DFT results

With EAM (force field), we obtain for TiW [Pm-3m] (+1.2% uniaxial strain along [111]) a cell volume per atom of 16.7 A^3/atom.
Calculations on RuNi4Si10 [R-3m] with revPBE yield an E_f of -0.29 eV atom⁻¹.
Calculations on TaNbO5 [Pm] with DFT (PBEsol) yield a lattice parameter a of 3.841 Å, a cell parameter along the b axis of 3.855 Å, a lattice constant c of 6.772 Å, a ρ of 6.096 g/cm^3, an avg. NN distance rNN of 1.923 Å and a conventional unit cell angle β of 106.0 °.
Calculations on half-Heusler VFeSb (using the NbFeSb cell parameters) with DFT-LDA yield a bulk modulus B of 132 GPa.
Calculations on Be8Mn4Pd [I4/mmm] with DFT (PBE) yield an E_f of 0.09 eV atom⁻¹.
Calculations on TiTaW [Imma] (-2.4% [001] uniaxial strain) with DFT (PBEsol) yield a density of states within about 0.2 eV of the Fermi energy of 0.920 states/eV per atom, an E(ε) − E(0) of 5.933 meV/atom and a uniaxial stress (+ tensile, − compressive) of -4.706 GPa.
With DFT (PBE), we obtain for pyrite-type MgTe2 (-1.5% isotropic strain within the (111) plane) (remark: without LO-TO splitting) a highest-frequency Γ mode without LO–TO splitting of 224 1/cm.
With DFT (PBEsol), we obtain for NaBiZr2O6 [R3] (-1% isotropic strain within the (10-10) plane) an ε(0) of 32.7.
With PET-OMat-S (machine-learned potential), we obtain for FeAu7 [I4/mmm] (-2% [110] uniaxial strain) a cell volume per atom of 17.4 A^3/atom.
With DFT (PBE), we obtain for cubic SrRuO3 [Pm-3m] (at 5 GPa) (remark: doubtful) a density of states within about 0.2 eV of the Fermi energy of 0.540 states/eV per atom and a spin polarization near the Fermi level of 4.39 %.
With PET-OMAD-S (machine-learned potential), we obtain for stannite Cu2CdGeSe4 [I-42m] (-3.6% biaxial strain in the (001) plane) a cell volume per atom of 22.0 A^3/atom.
With DFT (PBEsol), we obtain for Hf2NbTiO8 [P-4m2] a cell volume per atom of 10.4 A^3/atom.
Calculations on ordered Sn0.5Ge0.5O2 [Cmmm] with r2SCAN meta-GGA yield a theoretical band gap Eg of 1.73 eV.
As measured, unstrained AlAs (zincblende, F-43m) has a smallest direct gap of 3.03 eV (300 K, excitonic gap, photoluminescence). With GW (G0W0 from PBE), we obtain for AlAs [F-43m] (on the lattice of AlP) a theoretical min. direct gap of 3.700 eV.
Calculations on TaMo3 [Pm-3n] with EAM (force field) yield a cell volume per atom of 16.5 A^3/atom.
Calculations on ordered Hg0.5Zn0.5Se0.5Te0.25S0.25 [P3m1] with DFT (PBEsol) yield a lattice parameter a of 4.160 Å, a lattice constant c of 13.84 Å, a ρ of 6.803 g/cm^3 and an avg. NN distance rNN of 2.492 Å.